{"formula": "Pt3S2Se4", "sg": "#164", "case": "iodine incorporated on the selenium sublattice (site 2 of 2), 1 in 16", "xc": "revPBE", "density of states within about 0.4 eV of the Fermi level [states/eV per atom]": 0.263}
{"formula": "(010) InAlO3 surface", "sg": "#9", "case": "9.2 Å film", "xc": "DFT (PBE)", "surface energy [J/m2]": 1.1}
{"formula": "LuTe", "sg": "P63/mmc", "xc": "DFT (PBE)", "density of states within about 0.2 eV of the Fermi level [states/eV per atom]": 0.785, "mean Fermi velocity [10⁵ m/s]": 4.063}
{"formula": "Mg2Ag5", "sg": "Immm", "case": "Au substituting for Mg, 25% Au", "xc": "DFT (PBEsol)", "lattice constant a [Å]": 2.950, "lattice constant b [Å]": 3.979, "lattice constant c [Å]": 20.32, "mean distance from the doped site to its 12 nearest neighbours [Å]": 2.908, "change in volume per atom [%]": -2.124}
{"formula": "HfWN2", "sg": "#143", "case": "neutral missing hafnium atom (3-fold site), 36-atom cell, from the pure elements", "xc": "DFT-LDA", "remark": "doubtful: it includes the strain energy of another functional's geometry", "formation energy [eV]": 5.9}
{"formula": "Y2Sc3InN6", "sg": "#6", "xc": "PET-MAD-S 1.6 (machine-learned potential)", "formation energy [eV/atom]": -1.7}
{"formula": "MgCu2-type CaAl2", "case": "indium incorporated on the aluminum sublattice, 1 in 16", "xc": "PET-MAD-S 1.6 (machine-learned potential)", "substitution energy [eV]": -0.1}
{"formula": "CsBiF6", "sg": "#148", "xc": "HSE06@PBE", "computed band gap [eV]": 5.4}
{"formula": "Co2NiSi6", "sg": "#71", "xc": "DFT (PBE)", "lattice constant a [Å]": 3.793, "lattice constant b [Å]": 5.382, "lattice constant c [Å]": 11.39}
{"formula": "ZnGeN2", "sg": "R3m", "case": "(11-20) surface, 6.4 Å film", "xc": "DFT (PBEsol)", "ionization potential [eV]": 5.7}
{"formula": "LaBr2Cl", "sg": "#6", "case": "calcium incorporated on the lanthanum sublattice (next to 7 Br and 2 Cl), 25% Ca", "xc": "PBEsol0", "computed widest gap near the Fermi level [eV]": 4.327, "computed gap between filled and empty levels [eV]": 1.068, "net spin moment of the cell [μB]": 1, "largest spin moment on one atom [μB]": 0.425}
{"formula": "Ti2NbCN2", "sg": "P-3m1", "case": "(10-10) surface, 7.9 Å film", "xc": "DFT (PBE)", "surface energy [J/m2]": 2.5}
{"formula": "ε-W2C", "case": "chlorine incorporated on the carbon sublattice (site 1 of 2), 1 in 9", "xc": "LAK", "remark": "doubtful: it includes the strain energy of another functional's geometry", "substitution energy [eV]": 5.8}
{"formula": "BiSbSe2", "sg": "#156", "case": "neutral selenium-on-bismuth antisite defect (site 2 of 3), 36-atom cell, from the pure elements", "xc": "PBE+D3", "remark": "doubtful: it includes the strain energy of another functional's geometry", "formation energy [eV]": 1.6}
{"formula": "W3MoS8", "sg": "#187", "case": "scandium incorporated on the molybdenum sublattice, 1 in 4", "xc": "HSE03", "remark": "doubtful: the moment doesn't fit the electron count, so bands are partly filled on this k-mesh", "computed gap between filled and empty levels [eV]": 0.000, "net spin moment of the cell [μB]": 2.5, "largest spin moment on one atom [μB]": 0.546}
{"formula": "Co2Ag2Al3", "sg": "#8", "xc": "SevenNet-l3i5 (machine-learned potential)", "shear modulus (Hill average) [GPa]": 26.05, "Young's modulus (Hill average) [GPa]": 72.13, "Poisson's ratio (Hill average)": 0.384, "longitudinal speed of sound in a polycrystal [km/s]": 4.617, "transverse speed of sound in a polycrystal [km/s]": 2.001, "elastic Debye temperature [K]": 272.2}
{"formula": "YSc2N3", "sg": "I4/mmm", "case": "(110) surface, 6.9 Å film", "xc": "hybrid DFT (HSE06)", "electron affinity [eV]": 2.5}
{"formula": "cubic Y2O3", "sg": "Ia-3", "case": "Sc substituting for Y (site 2 of 2), 1 in 16", "xc": "DFT (PBE)", "lattice constant a [Å]": 10.61, "mean distance from the doped site to its 6 nearest neighbours [Å]": 2.182, "change in volume per atom [%]": -1.307}
{"formula": "Ca2CrMoO8", "sg": "#119", "xc": "MACE-MPA-0 (machine-learned potential)", "shear modulus (Hill average) [GPa]": 24.39, "Young's modulus (Hill average) [GPa]": 65.45, "highest zone-centre vibration of the computed cell [cm⁻¹]": 899.0, "energy of mixing from CaCrO4 and CaMoO4 in the I41/amd structure [meV/atom]": 1.870, "Poisson's ratio (Hill average)": 0.342, "longitudinal speed of sound in a polycrystal [km/s]": 5.547}
{"formula": "Sn2Ge3Si3", "sg": "#1", "case": "neutral missing silicon atom (site 1 of 3), 32-atom cell, from the pure elements", "xc": "PET-OMat-S (machine-learned potential)", "formation energy [eV]": 1.4}
{"formula": "SnBiSbTe4", "sg": "R3m", "case": "sheet, 2 layers", "xc": "HSEsol", "remark": "doubtful", "ionization potential [eV]": 5.1}
{"formula": "(11-20) wurtzite InSb surface", "case": "9.4 Å film", "xc": "DFT (PBE)", "electron affinity [eV]": 3.8, "experimental value": "InSb (phase not stated): electron affinity 4.59 eV (77 K)"}
{"formula": "GaAl2F9", "sg": "#65", "case": "oxygen incorporated on the fluorine sublattice (site 4 of 4), 1 in 18", "xc": "DFT (PBEsol)", "substitution energy [eV]": 3.8}
{"formula": "(010) orthorhombic CaCl2 surface", "sg": "#58", "case": "16.2 Å film", "xc": "DFT (PBEsol)", "remark": "doubtful: it includes the strain energy of another functional's geometry", "surface energy [J/m2]": 0.3}
{"formula": "tetragonal perovskite BaTiO3", "case": "neutral titanium interstitial, under -1% of biaxial strain in the (001) plane, 40-atom cell, from the pure elements", "xc": "DFT (PBEsol)", "remark": "doubtful: it includes the strain energy of another functional's geometry", "formation energy [eV]": 3.2}
{"formula": "CuAl3", "sg": "P4/mmm", "xc": "DFT (PBEsol)", "remark": "doubtful: the k-mesh, or the interpolation on it, may be too coarse", "density of states within about 0.2 eV of the Fermi level [states/eV per atom]": 0.293}
{"formula": "(110) zinc-blende AlN surface", "case": "6.2 Å film", "xc": "DFT (PBE)", "computed band gap [eV]": 2.5, "experimental value": "bulk AlN (zincblende, F-43m): band gap 5.34 eV"}
{"formula": "(111) L12 ZrIr3 surface", "case": "9.2 Å film", "xc": "DFT (PBE)", "mean distance to the nearest neighbour [Å]": 2.748, "distance between the film's outermost nuclei [Å]": 6.859, "shortest distance between two atoms [Å]": 2.729}
{"formula": "AlB5N6", "sg": "#157", "case": "neutral missing boron atom (site 2 of 2), 36-atom cell", "xc": "DFT (r2SCAN)", "net spin moment of the cell [μB]": 3, "largest spin moment on one atom [μB]": 0.523}
{"formula": "Mo4S5Se3", "sg": "#156", "case": "neutral selenium-on-sulfur antisite defect (site 4 of 5), 36-atom cell, from the pure elements", "xc": "PBE+D3(BJ)", "formation energy [eV]": 0.5}
{"formula": "(110) PdNi3 surface", "sg": "#47", "case": "4.1 Å film", "xc": "DFT (PBEsol)", "surface energy [J/m2]": 2.0}
{"formula": "(11-20) AlCu surface", "sg": "#187", "case": "6.9 Å film", "xc": "DFT (PBEsol)", "surface energy [J/m2]": 1.3}